Simulation summary

According to r2SCAN+rVV10, RbBaPTe4 (P2_1/m) has a quadrupole coupling size (Ba) of 37.1 MHz, a highest NQR line (Ba) of 18.5 MHz, a field gradient Vzz (P) of 1.15 ×10²¹ V/m² and a field gradient's asymmetry (P) of 0.49. At the DFT-r2SCAN level, Ni5PdGa2 (Pbam) shows a quadrupole coupling size (Ga) of 2.81 MHz and a highest NQR line (Ga) of 1.54 MHz. According to DFT-r2SCAN, Bi2ClF5 (Immm) has a quadrupole coupling size (Cl) of 17.6 MHz and a highest NQR line (Cl) of 8.84 MHz. At the DFT-r2SCAN level, neodymium oxybromide (P4/nmm) shows a quadrupole coupling size (Br) of 46.2 MHz and a highest NQR line (Br) of 23.1 MHz. According to DFT-r2SCAN, Sr2MgGa2 (P4/mbm) has a quadrupole coupling size (Mg) of 5.60 MHz, a highest NQR line (Mg) of 1.68 MHz, a field gradient Vzz (Ga) of 5.01 ×10²¹ V/m², a field gradient's asymmetry (Ga) of 0.20, a quadrupole coupling size (Ga) of 20.7 MHz and a highest NQR line (Ga) of 10.4 MHz. According to DFT-r2SCAN, TiNbMo (Fmm2) has a quadrupole coupling size (Nb) of 4.82 MHz, a highest NQR line (Nb) of 0.804 MHz, a field gradient Vzz (Mo) of -6.90 ×10²¹ V/m², a field gradient's asymmetry (Mo) of 0.98, a quadrupole coupling size (Mo) of 3.67 MHz and a highest NQR line (Mo) of 0.974 MHz. According to r2SCAN+rVV10, LiSrHoSe3 (C2/m) has a quadrupole coupling size (Sr) of 22.6 MHz and a highest NQR line (Sr) of 3.77 MHz. At the DFT-r2SCAN level, NiCu5Ga2 (Pbam) shows a quadrupole coupling size (Ga) of 6.28 MHz and a highest NQR line (Ga) of 3.15 MHz.